Calculated properties

HSE06 predicts that CaAg2SiSe4 in I222 has an electronic permittivity of 6.64, a refractive index of 2.58, a birefringence of 0.288, a reflectance below the gap of 0.194 and an electronic polarisability of 29.7 Å³ per formula unit.

r2SCAN+SOC predicts that negative charge carriers (e⁻) in orthorhombic KCdF₃ in #62 has a Seebeck coefficient at 600 K (doping 1e+18 per cm³) of -493 μV/K, a Seebeck coefficient at 600 K (doping 1e+19 per cm³) of -298 μV/K and a Seebeck coefficient at 600 K (doping 1e+20 per cm³) of -123 μV/K.